Calculated properties

## tetragonal Ta4NiP in P4/mcc
r²SCAN results
field gradient Vzz (Ta): 12.1 ×10²¹ V/m²
field gradient's asymmetry (Ta): 0.37
quadrupole coupling size (Ta): 931 MHz
highest NQR line (Ta): 197 MHz
field gradient Vzz (Ni): 4.19 ×10²¹ V/m²
field gradient's asymmetry (Ni): 0.00

## tetragonal Zn2PCl in I-42d
r²SCAN results
energy above hull: 19 meV/atom
cohesive energy: 2.58 eV/atom
density: 3.74 g/cm³

## Pd2RhSb in P4/mmm
r²SCAN results
mean interband ε2 from 800 to 2500 nm: 45

## monoclinic W3GaAl3Ge2 in C2
r²SCAN results
unscreened plasma energy of free electrons: 2.85 eV
least unscreened plasma energy over polarisations: 2.28 eV
lowest plasmon: 20.13 eV
sunlight absorbed by an opaque piece: 54 %
daylight through a 10 nm film: 27 %
width of hyperbolic range: 0.00 eV

## orthorhombic Mg6ZnGa5 in Cmmm
r²SCAN results
remark: metallic, and in good metals electrons carry most of the heat
bulk over shear modulus: 2.03
longitudinal sound speed: 4.66 km/s
transverse sound speed: 2.54 km/s
mean sound speed: 2.83 km/s
Debye temperature: 320 K
minimum lattice thermal conductivity: 0.78 W/(m K)

## W4Mn in I4/m
r²SCAN results
magnetic moment: 0.00 μB/atom

## rhombohedral Mg3P2 in R-3c
r2SCAN + spin-orbit coupling results
valence spin splitting: 0.00 meV
valence spin splitting coefficient α: 0.00 eV Å
conduction spin splitting: 0.00 meV
conduction spin splitting coefficient α: 0.00 eV Å

## tetragonal SrMg8Ga4 in I4/mmm
r²SCAN results
field gradient Vzz (Sr): -2.21 ×10²¹ V/m²
field gradient's asymmetry (Sr): 0.00
quadrupole coupling size (Sr): 16.3 MHz
highest NQR line (Sr): 2.72 MHz
field gradient Vzz (Ga): 3.76 ×10²¹ V/m²
field gradient's asymmetry (Ga): 0.56